First-principles data

DFT (r2SCAN) gives a Ga DB backed by three N atoms near the GaN(1-100)/SiO<sub>2</sub> interface (0.7 Å into the GaN from interface 2, total charge 0, reaction: Ga• + H2O → Ga-OH + H) (remark: one path at one site in one model; a doubtful saddle; no saddle lies above both ends; only H's modes are counted; not checked against measurements) a change in forward barrier height due to zero-point energy, for hydrogen of -0.165 eV, a zero-point vibrational energy (ZPVE) correction to the forward barrier height, deuterium case of -0.117 eV, a zero-point contribution to the barrier of the back reaction with hydrogen of 0.000 eV, a ZPVE correction to the reverse reaction barrier with D of 0.000 eV, a zero-point energy correction to the reaction energy, with hydrogen of -0.165 eV and a ΔZPE of reaction for D of -0.117 eV.

DFT (r2SCAN) gives a threefold-coordinated Ge with two Si and one Ge neighbours and an unpaired dangling bond, near SiO<sub>2</sub> on relaxed Si<sub>0.5</sub>Ge<sub>0.5</sub>(001) (0.5 Å into the Si0.5Ge0.5 from interface 2, total charge 0, reaction: Ge• + HF → Ge-F + H) (remark: one path at one site in one model; the released atom ends up bonded, not free; only H's modes are counted; not checked against measurements) a change in forward barrier height due to zero-point energy, for hydrogen of -0.173 eV, a zero-point vibrational energy (ZPVE) correction to the forward barrier height, deuterium case of -0.123 eV, a zero-point contribution to the barrier of the back reaction with hydrogen of -0.098 eV, a ZPVE correction to the reverse reaction barrier with D of -0.070 eV, a zero-point energy correction to the reaction energy, with hydrogen of -0.075 eV and a ΔZPE of reaction for D of -0.053 eV.

DFT (r2SCAN) predicts that O vacancy close to the Si(001)/Si<sub>4</sub>O<sub>5</sub>N<sub>2</sub> interface (4.7 Å into the amorphous Si4O5N2 from interface 1, total charge 0, reaction: among the atoms of Si-Si + HF, a step that breaks F-H and forms Si-H and Si-F) (remark: one path at one site in one model; a more direct path may be much lower; the start is hardly a minimum; may include a change elsewhere in the stack; the reactants have a lower arrangement; the products have a lower arrangement; only H's modes are counted, with one too many at the saddle; not checked against measurements) has a change in forward barrier height due to zero-point energy, for hydrogen of -0.016 eV, a zero-point vibrational energy (ZPVE) correction to the forward barrier height, deuterium case of -0.012 eV, a zero-point contribution to the barrier of the back reaction with hydrogen of 0.028 eV, a ZPVE correction to the reverse reaction barrier with D of 0.020 eV, a zero-point energy correction to the reaction energy, with hydrogen of -0.045 eV and a ΔZPE of reaction for D of -0.032 eV.

DFT (r2SCAN) gives a regular Si–O bond near the SiO<sub>2</sub>/Si<sub>0.75</sub>Ge<sub>0.25</sub>(001) interface, with the Si<sub>0.75</sub>Ge<sub>0.25</sub> strained to Si (0.8 Å into the amorphous SiO2 from interface 1, total charge 0, reaction: Si-O + NH3 → Si-NH2 + H-O) (remark: one path at one site in one model; may include a change elsewhere in the stack; only H's modes are counted, with one too many at the saddle; not checked against measurements) a change in forward barrier height due to zero-point energy, for hydrogen of -0.139 eV, a zero-point vibrational energy (ZPVE) correction to the forward barrier height, deuterium case of -0.099 eV, a zero-point contribution to the barrier of the back reaction with hydrogen of -0.101 eV, a ZPVE correction to the reverse reaction barrier with D of -0.072 eV, a zero-point energy correction to the reaction energy, with hydrogen of -0.038 eV and a ΔZPE of reaction for D of -0.027 eV.